First-principles data

With r2SCANh, we obtain for H6 K1 Rb1 V2 (space group P$\bar{6}$m2, No. 187) a formation energy of -0.45 eV per atom.
Calculations on Ba2 Ge1 (space group Pnma, No. 62) with r²SCAN yield a formation energy of -0.64 eV per atom.
With r²SCAN, we obtain for Li5 Mn4 Sb4 (space group P4mm, No. 99) a formation energy of -0.46 eV per atom.
With r2SCANh, we obtain for LuTaO4 (space group I41md) a formation energy of -3.46 eV per atom.
With r²SCAN, we obtain for Zr2Fe (space group I4/mcm) (no spin) a formation energy of 0.05 eV per atom.
Calculations on F5 Mn2 (space group C2/m, No. 12) with r2SCAN+U yield a formation energy of -2.85 eV per atom.
With r²SCAN, we obtain for I2 La3 N5 Ti2 (space group I4/mmm, No. 139) a formation energy of -1.84 eV per atom.
With r²SCAN, we obtain for In2 O5 P1 (space group P$\bar{1}$, No. 2) a formation energy of -2.10 eV per atom.
Calculations on Co1 Hf2 V1 (space group Fm$\bar{3}$m, No. 225) with r²SCAN yield a formation energy of -0.15 eV per atom.
With r²SCAN, we obtain for Ti3AlO (space group Pm-3m) a formation energy of -1.30 eV per atom.
With r2SCAN+rVV10, we obtain for RbTlNi3S4 (space group R3m) a formation energy of -0.67 eV per atom.
Calculations on Cs3 F9 Mo2 (space group R3m, No. 160) with r2SCAN+U yield a formation energy of -2.92 eV per atom.